DFT results

| Crystal | Space group | Functional | Result | experimental value |
|---|---|---|---|---|
| monoclinic CdCl2O2Pb2 | #12 | HSE06 hybrid DFT | calculated direct band gap 3.50 eV; calculated Eg^SOC 3.20 eV | - |
| KLaO2 | R-3m | HSE06 hybrid DFT | calculated direct band gap 5.24 eV; mass per unit volume 4.69 g/cm^3; formation energy ΔEcp relative to the most competing phases -101 meV atom⁻¹ | density 4.68 g/cm³ (α-NaFeO2 type, powder, directly measured, not X-ray density) |